transition-state theory on HSE06-D3(BJ)//r2SCAN+rVV10 gives the reaction PH3 → PH2* + H* (opening one of the surface's Si-O bonds) on dehydrated surface of amorphous SiO2 bearing strained, exposed Si centers and 1.4 free OH groups per square nanometer (1.45 nm² slab cell, gas phase at 10 Pa) (remark: r2SCAN+rVV10 missed its lab check on sticking probabilities; one patch of a glass that a learned potential made; the product can fall back, so it assumes a further step that takes 1 s; the slab has a lower form; with estimated vibrations) a log10 of the net turnover frequency in s⁻¹ at 150 °C, neglecting competing reactions of -3.8, a log10 of the net turnover frequency in s⁻¹ at 250 °C, neglecting competing reactions of -5.2, a log10 of the net turnover frequency in s⁻¹ at 350 °C, neglecting competing reactions of -6.1 and a log10 of the net turnover frequency in s⁻¹ at 450 °C, neglecting competing reactions of -6.8.
transition-state theory on optB88-vdW//r2SCAN+rVV10 predicts that the reaction [C2H3O2]* + Ru(tmm)(CO)3 → [C2H3O2]Ru(tmm)(CO)2* + CO (Ru(tmm)(CO)3 = tricarbonyl(trimethylenemethane)ruthenium) at a full inhibitor layer of acetic acid (bound by AcOH + NH2* → C2H3O2* + NH3; 4.3 per nm²), less one molecule per cell, on a-Si3N4 with 4.3 NH2/nm² and 4.3 NH/nm² (1.16 nm² slab cell, gas phase at 10 Pa) (remark: not checked against measurements; an unconfirmed saddle; its edge-sharing tetrahedra may be unusually reactive; one patch of a glass that a learned potential made; the slab has a lower form; with estimated vibrations) has a log10 of the net turnover frequency in s⁻¹ at 150 °C, neglecting competing reactions of -10.6, a log10 of the net turnover frequency in s⁻¹ at 250 °C, neglecting competing reactions of -8.6 and a log10 of the net turnover frequency in s⁻¹ at 350 °C, neglecting competing reactions of -7.2.